Computed values

We ran MS2 on Y₃ScO (yttrium scandium oxide) [Pm3̄m, #221] and found that its density of states within about 0.2 eV of the Fermi level is 1.311 states/eV per atom. We ran DFT-HSE06 on Sn₄S₅ (tin sulfide) [I4/m, #87] (-1.2% biaxial strain in the (110) plane) and found that its density of states within about 0.2 eV of the Fermi level is 0.335 states/eV per atom, its energy relative to the unstrained cell is 2.167 meV/atom and its mean in-plane stress, positive in tension is -1.198 GPa. We ran DFT-r2SCAN on intermetallic MgZrCuAg [F4̄3m, #216] and found that its density of states within about 0.2 eV of the Fermi level is 0.452 states/eV per atom, its mean Fermi velocity is 5.025 10⁵ m/s, its shear modulus (Hill average) is 41.48 GPa, its Young's modulus (Hill average) is 109.8 GPa, its elastic constant C11 is 138.2 GPa and its elastic constant C12 is 86.72 GPa. When LaRh₂PtB (lanthanum rhodium platinum boride) [P4/mmm, #123] is calculated with PBEsol+SOC, the density of states within about 0.2 eV of the Fermi level is 0.175 states/eV per atom. We ran BEEF-vdW on intermetallic TiIrCu [Cmcm, #63] (on the lattice of TiCoCu) and found that its density of states within about 0.2 eV of the Fermi level is 0.515 states/eV per atom. We ran mBEEF on CGe₆Si [P3m1, #156] and found that its density of states within about 0.2 eV of the Fermi level is 0.063 states/eV per atom. We ran SOGGA on intermetallic Ba₂Cu [P3̄m1, #164] and found that its density of states within about 0.2 eV of the Fermi level is 0.918 states/eV per atom and its mean Fermi velocity is 3.801 10⁵ m/s. We ran DFT-HSE06 on TiIrSi2 [Pmc21] and found that its density of states within about 0.2 eV of the Fermi level is 0.423 states/eV per atom. We ran DFT (LDA) on Ti₃NbGa₂N₂ (titanium niobium gallium nitride) [P3m1, #156] and found that its density of states within about 0.2 eV of the Fermi level is 0.490 states/eV per atom. When CaSn₂Sb (calcium tin antimonide) [P4/mmm, #123] is calculated with MS-B86bl, the density of states within about 0.2 eV of the Fermi level is 0.512 states/eV per atom. We ran MS1 on intermetallic Ti₂InZn [P4/mmm, #123] and found that its density of states within about 0.2 eV of the Fermi level is 1.051 states/eV per atom and its mean Fermi velocity is 2.463 10⁵ m/s. When intermetallic Ti₃Au [P4/mmm, #123] (+2% biaxial strain in the (001) plane, other dimensions held) is calculated with LDA+SOC, the density of states within about 0.2 eV of the Fermi level is 1.093 states/eV per atom and the mean Fermi velocity is 1.907 10⁵ m/s. When NbVN (niobium vanadium nitride) [P4/nmm, #129] is calculated with vdW-DF3-opt2, the density of states within about 0.2 eV of the Fermi level is 0.489 states/eV per atom. We ran DFT-PBEsol on MgYCu2Si2 [P-3m1] and found that its density of states within about 0.2 eV of the Fermi level is 0.353 states/eV per atom, its shear modulus (Hill average) is 67.76 GPa, its Young's modulus (Hill average) is 166.6 GPa, its elastic constant C11 is 234.3 GPa, its elastic constant C12 is 67.77 GPa and its elastic constant C13 is 56.45 GPa. When LaW2Al4 [I4/mmm] is calculated with DFT-r2SCAN, the density of states within about 0.2 eV of the Fermi level is 0.487 states/eV per atom. When Ga4AlN2As3 [R3m] (-0.5% biaxial strain in the (0001) plane) is calculated with DFT-r2SCAN, the density of states within about 0.2 eV of the Fermi level is 0.093 states/eV per atom, the energy relative to the unstrained cell is 0.512 meV/atom and the mean in-plane stress, positive in tension is -0.936 GPa. We ran WC on YCoNiB2 [I-4m2] and found that its density of states within about 0.2 eV of the Fermi level is 0.477 states/eV per atom. When B2 TiRu (+2.25% shear strain between [001] and [110]) is calculated with DFT (LDA), the density of states within about 0.2 eV of the Fermi level is 0.257 states/eV per atom, the mean Fermi velocity is 7.480 10⁵ m/s, the energy relative to the unstrained cell is 1.984 meV/atom and the shear stress is 2.063 GPa. When Hf₃S₂Se₃Te [P3m1, #156] (-1.6% biaxial strain in the (0001) plane) is calculated with DFT-r2SCAN, the density of states within about 0.2 eV of the Fermi level is 0.168 states/eV per atom. We ran WC on D022 VNi3 [I4/mmm] (+1.6% uniaxial strain along [001], other dimensions held) and found that its density of states within about 0.2 eV of the Fermi level is 0.693 states/eV per atom and its mean Fermi velocity is 2.675 10⁵ m/s. We ran DFT-HSE06 on dititanium oxide (Ti₂O) [Pnnm, #58] (on the lattice of Zr2O) and found that its density of states within about 0.2 eV of the Fermi level is 0.400 states/eV per atom. We ran DFT-PBEsol on intermetallic NbGa₃ [I4/mmm, #139] (+1.6% uniaxial strain along [001], other dimensions held) and found that its density of states within about 0.2 eV of the Fermi level is 0.169 states/eV per atom, its mean Fermi velocity is 3.481 10⁵ m/s, its Drude plasma energy (in the basal plane) is 2.241 eV, its resistivity times mean free path, ρλ (mean over directions) is 44.94 10⁻¹⁶ Ω m², its resistivity times mean free path, ρλ (in the basal plane) is 51.04 10⁻¹⁶ Ω m² and its resistivity times mean free path, ρλ (along c) is 36.26 10⁻¹⁶ Ω m². When InB₃P₂Sb₂ [P3m1, #156] is calculated with DFT-r2SCAN, the density of states within about 0.2 eV of the Fermi level is 0.119 states/eV per atom. When β-zirconium monosilicide (+1.2% uniaxial strain along [010]) is calculated with DFT (LDA), the density of states within about 0.2 eV of the Fermi level is 0.293 states/eV per atom and the mean Fermi velocity is 4.870 10⁵ m/s. We ran DFT-PBEsol on intermetallic Ba₂Zn [Amm2, #38] (on the lattice of Ba2Au) and found that its density of states within about 0.2 eV of the Fermi level is 0.923 states/eV per atom, its mean Fermi velocity is 2.573 10⁵ m/s, its Drude plasma energy (mean over directions) is 2.166 eV and its resistivity times mean free path, ρλ (mean over directions) is 33.55 10⁻¹⁶ Ω m². We ran LDA (VWN) on ZrAl2Si [Cmcm] and found that its density of states within about 0.2 eV of the Fermi level is 0.292 states/eV per atom. We ran DFT-PBEsol on SrTiSb (strontium titanium antimonide) [I4/mmm, #139] and found that its density of states within about 0.2 eV of the Fermi level is 1.064 states/eV per atom. When Ga3P2Bi [P3m1] is calculated with PBEsol+D3(BJ), the density of states within about 0.2 eV of the Fermi level is 0.189 states/eV per atom. When intermetallic CoCuAl [I4mm, #107] (-1.2% uniaxial strain along [110]) is calculated with DFT-r2SCAN, the density of states within about 0.2 eV of the Fermi level is 0.445 states/eV per atom, the mean Fermi velocity is 4.245 10⁵ m/s, the Drude plasma energy (mean over directions) is 4.612 eV, the resistivity times mean free path, ρλ (mean over directions) is 11.32 10⁻¹⁶ Ω m², the energy relative to the unstrained cell is 1.093 meV/atom and the uniaxial stress, positive in tension is -2.566 GPa. When intermetallic AlZr₃ [P6̄m2, #187] is calculated with DFT-HSE06, the density of states within about 0.2 eV of the Fermi level is 0.716 states/eV per atom and the mean Fermi velocity is 3.866 10⁵ m/s. When intermetallic Zr₃Rh₂AuAl₃ [P6̄2m, #189] is calculated with vdW-DF-cx (remark: doubtful: the average over energy may be far from the value at the Fermi level itself, and can even change the other way), the density of states within about 0.2 eV of the Fermi level is 0.381 states/eV per atom. We ran DFT-PBEsol on LaRh₂GaGe (lanthanum rhodium gallium germanide) [I4mm, #107] and found that its density of states within about 0.2 eV of the Fermi level is 0.496 states/eV per atom, its shear modulus (Hill average) is 63.09 GPa, its Young's modulus (Hill average) is 162.1 GPa, its elastic constant C11 is 201.3 GPa, its elastic constant C12 is 100.7 GPa and its elastic constant C13 is 87.71 GPa.